Computed values

Formula  Space group  System  Theory  Theoretical band gap [eV]
ordered Ba0.5Sr0.5HfO3  I-42m, no. 121  +2% biaxial strain in the (110) plane  PBEsol0  5.84